Compound & Case & Method & Remark & Exit angle of the reflected Ar (from the normal) [degrees] & Scattering angle of the reflected Ar (from its incident direction) [degrees] \\
\hline
initially bare monoclinic HfO2(-111), after adding 5.3 HF per nm² & one impact of a neutral 25 eV Ar atom, incident along the normal, on a line that passes 1.68 Å from H 0.8 Å below the top and 1.51 Å from O 1.7 Å below the top, slab at 0 K & r2SCAN molecular dynamics & not checked against measurements; one trajectory, not a mean & 23 & 157 \\